Computed values

Calculations on the L10 TiAl(101) / 7.2 Cl atoms per nm² / L10 TiAl(101) junction (layers listed bottom to top, parallel close-packed rows, the two electrodes aligned) with PBEsol + Landauer transport (remark: the same calculation in r2SCAN missed its lab check on sharp joins of pure metals; an idealized interface; its magnetic state is unsure; a lower structure may exist) yield a specific resistance (resistance × area) of 2.42 fΩ m², a mean probability of electron backscattering at the interface of 67.8 % and a specific Landauer conductance (per unit area) of 0.2805 ×10¹⁵ S/m².
With HSE06, we obtain for a chromium interstitial adjacent to an indium substitutional (Cr<sub>i</sub>–In<sub>Si</sub>) in diamond cubic silicon (global-minimum configuration found for each charge state) a (+1/0) charge transition level above the VBM at -1.5% hydrostatic volume change of 0.349 eV, a (+1/0) charge transition level above the VBM at +1.5% hydrostatic volume change of 0.342 eV, a defect level (+1/0) above E<sub>v</sub> with -2% biaxial strain in the (001) plane, in the energetically preferred orientation of 0.346 eV, a defect level (+1/0) above E<sub>v</sub> with +2% biaxial strain in the (001) plane, in the energetically preferred orientation of 0.242 eV, a CTL (+1/0) from the valence band edge at -1% strain, [110] uniaxial loading, most favourable orientation of 0.314 eV and a CTL (+1/0) from the valence band edge at +1% strain, [110] uniaxial loading, most favourable orientation of 0.324 eV.
With r2SCAN+rVV10, we obtain for clean Si<sub>0.5</sub>Ge<sub>0.5</sub>(100)-p(2×2) with buckled dimers and adsorbed TaCl<sub>5</sub> (coverage 0.82 × 10¹⁴ cm⁻², molecular state) (remark: partly dissociated, with a bond stretched by over 18%; one random arrangement of the alloy) a total Bader charge summed over the adsorbate atoms, net of nuclear charge of -0.53 e and a change in vacuum level on adsorption of 0.06 eV.
With DD-r2SCAN, we obtain for indium on the phosphorus site (InP) in ZB indium phosphide (total spin moment of 2 μB in the +2 charge state and 3 μB in the +1 charge state) (remark: the spin is unsure; such barriers missed their lab check, and real ones can be far lower) an E<sub>b</sub> (Marcus), electron capture, q = +2 of 0.74 eV, a classical barrier to hole trapping by the defect in charge state +1, from configuration-coordinate curves of 0.00 eV and a non-radiative hole-capture barrier by Marcus theory, starting from charge state +1 of 0.02 eV.
Calculations on Al-doped wurtzite ZnO with Al on 4.17% of cation sites and charge-compensating vacancies on 2.08% of cation sites (zero stress, single Zn<sub>45</sub>Al<sub>2</sub>O<sub>48</sub> SQS, lowest-energy unconstrained switching path found, 48 f.u. reversed) with LDA (remark: not checked against measurements) yield a ΔE<sub>sw</sub> (switching barrier) of 52.9 meV per formula unit.
With r2SCAN ΔSCF on r2SCAN+rVV10 geometries, we obtain for a C atom (in C7H9O3Ru; bonded to 2 H and 2 C) of the adsorbed product of the step O-Ru(EtCp)* + O3 → O-Ru(EtCpO3)* (earlier: Ru(EtCp)(dmpd) binds at O-H and loses dmpd as Hdmpd; dmpd = 2,4-dimethylpentadienyl) on α-cristobalite SiO<sub>2</sub> (101) with silanol number α<sub>OH</sub> = 4.9 nm⁻² (single silanols) (coverage = 0.61/nm2) (remark: its lab check passed, but had no case like this; the product may have lower forms) an E<sub>B</sub>(C 1s) (adsorbate-free surface E<sub>vac</sub> = 0, calibrated to one experimental line) of 290.38 eV.
Calculations on thermal ALD of MoSi2 on Mo/Si-terminated tetragonal MoSi2(110) from MoO2Br2, then Si3H8 (doses: 10 Pa for 2 s then 100 Pa for 10 s, with 5 s purges) with a mean-field microkinetic model on optB88-vdW//rev-vdW-DF2 (worse than guessing on published processes) (remark: this model missed its lab check; some by-products' volatility is assumed; no growth of MoSi2, with solid SiO2 favoured; that may be false, as this functional puts deposition too far uphill; not yet steady) yield a net Mo GPC at 200 °C of 0.013 atoms/nm² and a net Si GPC at 200 °C of 0.026 atoms/nm².
Calculations on an In atom (bonded to 6 O; 2.68 Å from the defect) at interstitial H (charge +1; as a hydroxyl; nearest metals Zn at 2.3 Å, In at 2.6 Å, In at 2.7 Å, In at 2.7 Å and In at 2.8 Å) in amorphous In-Zn-O with In:Zn = 2:1 with HSE06 on r2SCAN geometries (remark: such values missed their lab check, which had only other elements; a learned potential made the glass; the structure isn't a minimum in HSE06) yield a C_Q(¹¹⁵In) of -162 MHz.
With HSE06, we obtain for an added N atom (bonded to 3 Hf at 2.01 to 2.09 Å; 1.0 Å into the amorphous HfO2 from the interface) at an O vacancy with added N (charge -1; 1.0 Å into the amorphous HfO2 from the interface) in a stack of amorphous InGa<sub>3</sub>Zn<sub>2</sub>O<sub>8</sub> with an amorphous HfO<sub>2</sub> overlayer (remark: one small model of the interface) a net charge on N from ground-state IAO population analysis of -0.92 e.
Calculations on the ligand transfer O* + BF3 → O-BF2* + F*, which hands F to a top Zn atom (originally bonded to 3 O) on bare wurtzite ZnO(10-10) (1.34 nm² cell) with ωB97M-V//r2SCAN+rVV10 (remark: not checked against measurements; a higher saddle may lie on the way; the saddle covers only part of the step) yield a reverse barrier of 0.12 eV.
With rev-vdW-DF2, we obtain for Ru(PF<sub>3</sub>)<sub>5</sub>(ads) on CO-precovered Ru(0001) with a CO areal density of 5.7 × 10^14 cm⁻² (slab area 1.59 × 10⁻¹⁴ cm² per cell) a maximum Ru-P bond length within the adsorbate of 2.27 Å and a maximum F-P bond length within the adsorbate of 1.61 Å.
With PBEsol ΔSCF on r2SCAN geometries, we obtain for a vacancy on the oxygen sublattice adjacent to a silicon substitutional on lanthanum (VO–SiLa) in hexagonal lanthanum oxide (charge +1, on the O site with 4 La at 2.37 to 2.45 Å, atom: O with 1 Si at 1.74 Å and 3 La at 2.39 to 2.41 Å, 1.7 Å from the defect) (remark: such values missed their lab check) an O 1s core-level shift relative to the same site in the perfect crystal of 0.95 eV and an O 1s XPS chemical shift vs. the mean of all oxygen sites in the defect-free crystal of 1.08 eV.